DFT results

When a (110)-oriented surface of YScPd2 (P4/mmm, #123) (7.1 Å film) is calculated with LDA, the workfunction is 3.63 eV.

When a neutral vacant selenium site (next to 2 As) in AlAsSe3 (C2/m, #12) (30-atom cell, from the pure elements) is calculated with MACE-MPA-0+D3(BJ) (machine-learned potential), the E_f is 1.27 eV.

When Ba2Cu3AuP8 (C2, #5) is calculated with r2SCAN, the calculated density is 4.998 g/cm^3, the average nearest-neighbor distance is 2.368 Å, the unit cell dimension a is 6.327 Å, the length of lattice vector b is 22.11 Å, the unit-cell parameter c is 5.304 Å and the β angle of the conventional unit cell is 125.4 °.

We ran LDA on a neutral vacant arsenic site in LiMnAs (P4/nmm, #129) (24-atom cell) and found that its mean density of states in a window of roughly ±0.4 eV centred on EF is 0.395 states/eV per atom and its largest single-site spin moment (m_max) is 3.333 μ_B.